DFT results

We ran vdW-DF3-opt2 on Ti₅In₂Bi (I4/mmm) (remark: doubtful: it includes the strain energy of another functional's geometry) and found that its formation energy from the elements is -0.15 eV/atom. When ScGe (scandium monogermanide) (Pnma) is calculated with PET-MAD-S 1.6 (machine-learned potential), the formation energy from the elements is -0.89 eV/atom. When Mg2GaPN4 (Pmn21) is calculated with LDA (remark: doubtful: it includes the strain energy of another functional's geometry), the formation energy from the elements is -1.08 eV/atom. We ran SG4 on Sc₃In₂Te₆ (C2/m) (remark: doubtful: it includes the strain energy of another functional's geometry) and found that its formation energy from the elements is -0.86 eV/atom. We ran mBEEF on wolframite-type gallium tantalate (P2/c) (remark: doubtful: it includes the strain energy of another functional's geometry) and found that its formation energy from the elements is -2.64 eV/atom. When Ba₂MgZnGe₂ (C2/m) is calculated with PBEsol, the formation energy from the elements is -0.48 eV/atom. We ran LDA on MnNi₂ (I4₁/amd) (remark: doubtful: it includes the strain energy of another functional's geometry) and found that its formation energy from the elements is -0.03 eV/atom. When AgInSe₂ (silver indium selenide) (R-3m) is calculated with r2SCAN, the formation energy from the elements is -0.47 eV/atom. As measured, AgInSe2 (I-42d) has a formation enthalpy of -241.8 kJ/mol.